Computed values

Compound, Space group, Theory, Result
Pd5 Rh4 Si4, I4/m, DFT (r2SCAN), Rh 4d orbital occupancy per atom 8.4; mean energy of the filled rhodium 4d states measured from the Fermi level -2.81 eV; Pd 4d orbital occupancy per atom 9.3; mean energy of the filled palladium 4d states measured from the Fermi level -3.49 eV; Si 3p orbital occupancy per atom 2.6; mean energy of the filled silicon 3p states measured from the Fermi level -4.59 eV
TaBr5 (tantalum pentabromide), C2/m, r2SCAN+rVV10, Ta 5d orbital occupancy per atom 3.4; Br 4p orbital occupancy per atom 5.2; VBM-referenced center of mass of the occupied Br 4p partial DOS -1.88 eV
Bi1 O3 Y3, C2/m, DFT (r2SCAN), Y 4d orbital occupancy per atom 1.4; VBM-referenced center of mass of the occupied Y 4d partial DOS -5.18 eV; Bi 6s orbital occupancy per atom 1.6; VBM-referenced center of mass of the occupied Bi 6s partial DOS -11.22 eV; Bi 6p orbital occupancy per atom 4.0; VBM-referenced center of mass of the occupied Bi 6p partial DOS -2.57 eV
K3 Nb1 Te4, I-43m, r2SCAN+rVV10, K 3p orbital occupancy per atom 6.0; VBM-referenced center of mass of the occupied K 3p partial DOS -13.81 eV; Nb 4d orbital occupancy per atom 4.0; VBM-referenced center of mass of the occupied Nb 4d partial DOS -1.96 eV; Te 5s orbital occupancy per atom 1.8; VBM-referenced center of mass of the occupied Te 5s partial DOS -9.97 eV
Hf2NiAs2, P63/mmc, DFT (r2SCAN), As 4p orbital occupancy per atom 3.8; mean energy of the filled arsenic 4p states measured from the Fermi level -4.96 eV
CaScZnGa, F-43m, DFT (r2SCAN), Ga 4p orbital occupancy per atom 3.2; mean energy of the filled gallium 4p states measured from the Fermi level -1.82 eV
Ba3Bi2, P-3m1, r2SCAN+rVV10, Ba 5p orbital occupancy per atom 6.0; VBM-referenced center of mass of the occupied Ba 5p partial DOS -14.07 eV; Bi 6s orbital occupancy per atom 1.8; VBM-referenced center of mass of the occupied Bi 6s partial DOS -9.78 eV; Bi 6p orbital occupancy per atom 4.9; VBM-referenced center of mass of the occupied Bi 6p partial DOS -1.30 eV
Ge1 Pd3 Sr2, R-3m, DFT (r2SCAN), Pd 4d orbital occupancy per atom 9.5; mean energy of the filled palladium 4d states measured from the Fermi level -3.22 eV; Ge 4s orbital occupancy per atom 1.5; mean energy of the filled germanium 4s states measured from the Fermi level -8.97 eV; Ge 4p orbital occupancy per atom 3.4; mean energy of the filled germanium 4p states measured from the Fermi level -2.98 eV